B3LYP-D4/C-PCM run on 2nd TS of W-O scission in WO₃ wet etching (etchant HF, water solvent, cluster model WO₂(OH)-OWO₂OH), 2 further explicit waters, etchant at 1 mol/L, a path on which the metal first binds the new group; at this point: 2 H transfers finished: r(W–O_leaving) = 2.338 Å, magnitude of the unstable-mode frequency = 631 cm⁻¹